Calculated properties

amorphous WO3 with 4.1 OH per nm² (a model of tungsten's native oxide), carrying the product of O-H* + Mo(NMe2)4 → O-Mo(NMe2)3* + HNMe2, reaction Mo(NMe2)3* + H2 → MoH(NMe2)2* + HNMe2, 1.46 nm² cell, gas at 10 Pa; transition-state theory on rev-vdW-DF2//r2SCAN+rVV10 (remark: not checked against measurements; one patch of a glass that a learned potential made; the precursor's own reaction is doubtful); log10 of the net rate per site in s⁻¹, ignoring competing reactions (150 °C): -8.6; log10 of the net rate per site in s⁻¹, ignoring competing reactions (250 °C): -6.5; log10 of the net rate per site in s⁻¹, ignoring competing reactions (350 °C): -5.1; log10 of the net rate per site in s⁻¹, ignoring competing reactions (450 °C): -4.1
pristine TiN(100), reaction [C4H9S]* + GaCl3 → Cl* + [C4H9S]GaCl2 at a full inhibitor layer of butanethiol (bound by BuSH → C4H9S* + ½ H2; 5.6 per nm²), supercell area 1.78 nm², p_gas = 10 Pa; transition-state theory on rev-vdW-DF2//r2SCAN+rVV10 (remark: not checked against measurements; from a constrained structure, not a true saddle; in the adsorbed product the ligand only bridges to the surface; other bonds change too; the reference layer relaxed to a lower form; the top may be a constrained point on the way into the layer; with estimated vibrations); log10 of the net rate per site in s⁻¹, ignoring competing reactions (150 °C): -15.8; log10 of the net rate per site in s⁻¹, ignoring competing reactions (250 °C): -12.9; log10 of the net rate per site in s⁻¹, ignoring competing reactions (350 °C): -10.8
clean a-HfO2 surface, reaction Ru(tmm)(CO)3 → Ru(tmm)(CO)2* + CO (Ru(tmm)(CO)3 = tricarbonyl(trimethylenemethane)ruthenium) at a full inhibitor layer of aniline (bound by aniline → C6H6N* + H*; 1.7 per nm²), supercell area 1.19 nm², p_gas = 10 Pa; transition-state theory on HSE06-D3(BJ)//r2SCAN+rVV10 (remark: not checked against measurements; an unconfirmed saddle; one patch of a glass that a learned potential made; with estimated vibrations); log10 of the net rate per site in s⁻¹, ignoring competing reactions (150 °C): -15.0; log10 of the net rate per site in s⁻¹, ignoring competing reactions (250 °C): -12.3; log10 of the net rate per site in s⁻¹, ignoring competing reactions (350 °C): -10.5
a-Si3N4 with 4.3 NH2/nm² and 4.3 NH/nm², H2O adsorbed on a full inhibitor layer of butanoic acid (bound by nPrCOOH + NH2* → C4H7O2* + NH3; 4.3 per nm²), 1.16 nm² supercell; transition-state theory on r2SCAN+rVV10 (remark: this method missed its lab check on layers' densities and losses; one patch of a glass that a learned potential made; the slab has a lower form); Arrhenius activation energy of molecular desorption (250 °C): 0.59 eV; log10 of the prefactor of molecular desorption in s⁻¹ (250 °C): 15.9; log10 of the rate constant of molecular desorption in s⁻¹ (150 °C): 8.9; log10 of the rate constant of molecular desorption in s⁻¹ (250 °C): 10.3; log10 of the rate constant of molecular desorption in s⁻¹ (350 °C): 11.2; log10 of the rate constant of molecular desorption in s⁻¹ (450 °C): 11.8
amorphous Al2O3 with 7.2 OH per 100 Å² of surface, reaction O-H* + Hf(OiPr)4 → O-Hf(OiPr)3* + iPrOH (Hf(OiPr)4 = tetraisopropoxohafnium), supercell area 2.22 nm², p_gas = 10 Pa; transition-state theory on rev-vdW-DF2//r2SCAN+rVV10 (remark: this method missed its lab check on sticking probabilities; a lower path may exist; includes a surface proton's move; one patch of a glass that a learned potential made; the slab has a lower form); Arrhenius activation energy of the reaction from the adsorbed state (250 °C): 0.19 eV; log10 of the rate constant of the reaction from the adsorbed state in s⁻¹ (250 °C): 10.6
amorphous SiO2 with 4.1 OH per 100 Å² of surface, reaction O-H* + Cu(dmap)2 → O-Cu(dmap)* + Hdmap (Cu(dmap)2 = bis(1-dimethylamino-2-propoxo)copper) at a full inhibitor layer of (dimethylamino)trimethylsilane (bound by SiMe3(NMe2) + H* → SiC3H9* + C2H7N; 2.8 per nm²), 1.45 nm² supercell; optB88-vdW//r2SCAN+rVV10 (remark: not checked against measurements; one patch of a glass that a learned potential made; the slab has a lower form); transition-state energy (relative to the separated reactants): 0.86 eV; reaction energy (from the separated reactants to the adsorbed products): 0.65 eV; reaction energy (from the separated reactants to the separated products): 1.16 eV
Ru(0001)-(2×2)-O (0.25 ML, hcp sites), reaction [C6H6N]* + MoCl5 → Cl* + [C6H6N]MoCl4* at a full inhibitor layer of aniline (bound by aniline → C6H6N* + ½ H2; 4.0 per nm²), 1.76 nm² supercell; optB88-vdW//r2SCAN+rVV10 (remark: not checked against measurements; an unconfirmed saddle; the adsorbed precursor is ionized, so this holds only at about one per cell); activation barrier (from the adsorbed state): 2.25 eV
bare W(110) slab, HfCl4 adsorbed on a full inhibitor layer of imidazole (bound by imidazole → C3H3N2* + ½ H2; 6.1 per nm²), 1.48 nm² supercell; r2SCAN+rVV10; shortest distance from the molecule's Cl to an inhibitor's H: 2.52 Å; shortest distance from the molecule's Hf to an inhibitor's C: 2.33 Å; height of the precursor's Hf above the undisturbed layer's top heavy atom: 1.6 Å; net Bader charge of the adsorbed molecule: -0.33 e
bare Cu(111) slab, dicarbonyl(cyclopentadienyl)cobalt adsorbed on a full inhibitor layer of acetylacetone (enol) (bound by Hacac → C5H7O2* + ½ H2; 2.7 per nm²), 1.48 nm² supercell; optB88-vdW//r2SCAN+rVV10 (remark: not checked against measurements; the inhibitors move aside, over an unknown barrier); molecular adsorption energy (negative if bound): -0.50 eV
amorphous TiO2 with 4.1 OH per nm², TiCl4 adsorbed on a full inhibitor layer of acetylacetone (enol) (bound by Hacac + OH* → C5H7O2* + H2O; 2.0 per nm²), 1.46 nm² cell; transition-state theory on HSE06-D3(BJ)//r2SCAN+rVV10 (remark: not checked against measurements; one patch of a glass that a learned potential made; with estimated vibrations); Arrhenius activation energy of molecular desorption (250 °C): 1.44 eV; log10 of the rate constant of molecular desorption in s⁻¹ (150 °C): 0.4; log10 of the rate constant of molecular desorption in s⁻¹ (250 °C): 3.7; log10 of the rate constant of molecular desorption in s⁻¹ (350 °C): 5.9
amorphous MoO3 with 4.1 OH per nm² (a model of molybdenum's native oxide), reaction O-H* + MoO2Cl2 → O-MoO2Cl* + HCl at a full inhibitor layer of pyridine (bound by pyridine → C5H4N* + H*; 2.0 per nm²), 1.46 nm² cell, gas at 10 Pa; transition-state theory on optB88-vdW//r2SCAN+rVV10 (remark: not checked against measurements; a structure isn't fully relaxed; from a constrained structure, not a true saddle; its electronic state is in doubt; one patch of a glass that a learned potential made; with estimated vibrations); log10 of the net rate per site in s⁻¹, ignoring competing reactions (250 °C): 4.2; log10 of the net rate per site in s⁻¹, ignoring competing reactions (400 °C): 4.2; log10 of the net rate per site in s⁻¹, ignoring competing reactions (550 °C): 4.1
clean c-TaN(100), distorted, tetrakis(dimethylamido)hafnium adsorbed on a full inhibitor layer of bis(dimethylamino)dimethylsilane (bound by SiMe2(NMe2)2 → SiC4H12N* + C2H6N*; 1.3 per nm²), less one molecule per cell,, supercell area 1.54 nm², p_gas = 10 Pa; transition-state theory on rev-vdW-DF2//r2SCAN+rVV10 (remark: not checked against measurements; its electronic state is in doubt; the ideal slab's distortion is peculiar to this cell; with estimated vibrations); log10 of the equilibrium fractional coverage by the intact molecule, ignoring reactions (250 °C): 0.0